Calculated properties

the gas-phase dissociative ionization e⁻ + SnEt3 → SnEt2⁺ + C2H5 + 2 e⁻ was studied in CCSD(T)//ωB97X-D3(BJ) (remark: not checked against measurements), where its thermodynamic threshold (T = 0 K) equals 9.02 eV. One HCl molecule in hydrogenated amorphous silicon carbonitride (SiCN:H) with 21% H (modelled as Si46N32C26H28) was studied in PBE0-D3(BJ) on r²SCAN+rVV10 geometries (remark: not checked against measurements; the glass is a bond-switching model; for the intact gas, which may also react with the glass; may be too low, as a cell with no path isn't counted; in some cells counted from a lower form of the glass), where its barrier to diffusion (highest point of the easiest path through the glass, relative to the lowest site, median from one cell) equals 1.41 eV. Within optB88-vdW//r²SCAN+rVV10, the reaction OH* + EtSH → SEt* + H2O (EtSH = ethanethiol) on amorphous SiO2 with 4.1 OH/nm² (1.45 nm² cell) (remark: not checked against measurements; one patch of a glass that a learned potential made; the slab has a lower form) is found to have an energy change of reaction from isolated reactants to adsorbed products of 0.22 eV, a reaction energy from the separated reactants to the separated products of 0.36 eV and a product desorption energy of 0.13 eV. Within DFT-r2SCAN, the Cu_{i}-N_{O} complex in alpha-Al2O3 (space group R-3c, #167) (in its lowest form at each charge) (remark: the supercell may bias an open shell's anisotropy; not checked against measurements) is found to have a lowest of the three principal elastic dipole components, charge +2, Fermi level pinned to the VBM (positive = lattice dilation) of 9.5 eV, an elastic dipole tensor, middle principal component, q = +2, EF at VBM, positive if the defect expands the lattice of 10.7 eV and a maximum principal elastic dipole, charge +2, EF − E_VBM = 0 (positive for expansion) of 41.7 eV. An O atom (bonded to 3 In and 1 Ga; 3.46 Å from the defect) at interstitial H (charge +1; as a hydroxyl; nearest metals In at 2.6 Å, In at 2.7 Å, Zn at 2.7 Å, Zn at 2.8 Å and Zn at 3.0 Å) in amorphous In-Ga-Zn oxide (In:Ga:Zn = 2:1:2) was studied in DFT-r2SCAN (remark: not checked against measurements; a learned potential made the glass; without the cell's charged background, about 0.2 eV higher per unit of positive charge; with the core hole its sign may differ), where its initial-state chemical shift of the O 1s binding energy from its mean in the defect-free film equals 0.13 eV and its initial-state ΔBE(O 1s) vs. the same atom without the defect equals 0.15 eV. Al-terminated Al3Ti(110) slab carrying adsorbed Al(CH3CH(CH2)CH3)F2 was studied in optB88-vdW//rev-vdW-DF2 (remark: the same calculation in rev-vdW-DF2 missed its lab check), where its Ead (negative = bound) equals -2.05 eV and its formation energy ΔEf with respect to solid aluminum and gaseous CH4, HF and H2 equals -2.46 eV. Within optB88-vdW//rev-vdW-DF2, the dissociation of adsorbed CH3N(C)CH2 into adsorbed CH3N(C)CH and H on W(110) (remark: not checked against measurements) is found to have a ΔE_rxn (species adsorbed separately) of -0.35 eV. Within rev-vdW-DF2, the dissociation of adsorbed MoO2(NH2)Br2 into adsorbed MoO2(NH)Br2 and H on Mo/N-terminated β-Mo2N(001) (remark: this method puts whole depositions too far uphill) is found to have a ΔE_rxn (species adsorbed separately) of 0.46 eV. The recoil ejection of H from the surface of Ru(0001), with a full layer of H in fcc hollows (kick along the outward normal to the H atom, which has 3 H-Ru bonds to the surface and is outermost, 1.01 nm² cell at 0 K) was studied in r²SCAN molecular dynamics (remark: this method missed its lab check on differences between elements' cohesive energies), where its minimum recoil kinetic energy needed to escape the surface equals 2.91 eV and its threshold recoil energy divided by the unrelaxed removal energy equals 1.00. Within HSE06 on r²SCAN geometries, an O atom (bonded to 1 Ga and 2 Zn; 1.80 Å from the defect) at interstitial H (charge -1; as a hydroxyl; nearest metals Zn at 2.1 Å, Ga at 2.4 Å, In at 2.5 Å, Zn at 2.6 Å and Zn at 2.7 Å) in amorphous InGaZnO4 (remark: such values missed their lab check; a learned potential made the glass; metals trap two of the electrons, and in HSE06 such forms are almost never as stable as charge +1; includes a lasting rearrangement of the glass) is found to have a NQCC C_Q for ¹⁷O of 5.23 MHz. Within rev-vdW-DF2, atomic Cl surface species on the Si-terminated (10-12) face of NbSi2 is found to have a ZPE change on adsorption of 0.03 eV, a sum of net atomic Bader charges over the adsorbate of -0.70 e, a ΔΦ upon adsorption (1 adsorbate per 1.53 nm²) of -0.07 eV and a maximum harmonic vibrational wavenumber of the adsorbate of 266 cm^-1. Within DD-r²SCAN + one-dimensional multiphonon theory with HSE06 coupling, Ge on C's site next to a vacancy of C in C (space group Fd-3m) (net spin 1 μB at charge +1 and 2 μB at charge 0) (remark: from an extrapolated curve; other routes probably dominate; such values missed their lab check badly, and real capture can be far faster) is found to have a hole capture cross section by direct multiphonon emission at room temperature for the defect in charge state 0 of 2.1e-16 cm². gaseous SiCl3(dmp) (name: trichloro(3-dimethylaminopropyl)silane) was studied in ωB97M-V//ωB97X-D3(BJ), where its proportion of Cl 3p character in the extra electron's orbital in the optimised anion structure equals 33 %, its proportion of Si 3p character in the extra electron's orbital in the optimised anion structure equals 28 %, its proportion of Si 3s character in the extra electron's orbital in the optimised anion structure equals 26 %, its fraction of the relaxed anion's excess-electron orbital outside the occupied free-atom shells equals 4 % and its r_rms of the extra electron's orbital in the relaxed anion equals 2.2 Å. the gas-phase dissociation As(vinyl)3 → As(vinyl)2 + C2H3 was studied in B2GP-PLYP-D3(BJ)//ωB97X-D3(BJ) (remark: not checked against measurements), where its BDE(0 K) equals 2.90 eV. A Zn atom (bonded to 4 O; to 5 O without the defect; 2.50 Å from the defect) at an O vacancy (charge 0; the missing O was bonded to 2 In, 1 Ga and 1 Zn; nearest metals In at 1.6 Å, In at 2.0 Å, Zn at 2.5 Å, Ga at 2.8 Å and Zn at 3.6 Å) in amorphous In-Ga-Zn oxide (In:Ga:Zn = 5:1:3) was studied in HSE06 on r²SCAN geometries (remark: such values missed their lab check; a learned potential made the glass; the sign means little, as η is near 1), where its ⁶⁷Zn C_Q equals -20.6 MHz. an Al adatom on Cu(111) (unreacted with the surface) was studied in DFT-PBEsol (remark: the same calculation in r2SCAN+rVV10 missed its lab check), where its Eb = E_slab + E_atom − E_slab+atom equals 3.39 eV.